Simulation summary

We ran r²SCAN with HSE06 band edges + a hydrogenic model with r²SCAN's band mass on a substitutional bismuth atom (Bi_Si) in Si (growth conditions chosen to minimise the dopant's formation energy, chemical potentials of 0 eV (Bi) and 0 eV (Si) referenced to the elements) (remark: not checked against measurements) and found that its formation energy with Fermi level at valence band top (charge 0) is 1.97 eV.
When cadmium at the silicon position (Cd_Si) in beta-Si3N4 (growth conditions chosen to minimise the dopant's formation energy, chemical potentials of 0 eV (Cd) and -1.6 eV (Si) referenced to the elements) is calculated with r²SCAN with HSE06 band edges + a polaron self-interaction correction (remark: not converged with the cell's size; not checked against measurements), the formation energy with Fermi level at valence band top (charge -1) is 7.95 eV.
We ran HSE06 on the fluorine interstitial (F_i) in tetragonal TiBaO3 [P4mm] (chemical potentials referenced to the elemental phases) (remark: the perfect host is probably unstable at 0 K; a lower state may be missing; the guest may have taken a host atom's site; not checked against measurements) and found that its formation energy with Fermi level at valence band top (charge +2) is -2.98 eV.
We ran r²SCAN with HSE06 band edges on Na on Al's site in CuAu-ordered GaAlAs2 [P-4m2] (an ordered alloy, in the growth that favours it most, with chemical potentials relative to the elements of -0.85 eV for Na and -1.07 eV for Al) (remark: not checked against measurements) and found that its formation energy with Fermi level at valence band top (charge -1) is 3.18 eV, its formation energy with Fermi level at valence band top (charge -2) is 4.03 eV and its formation energy with Fermi level in mid gap is 2.18 eV.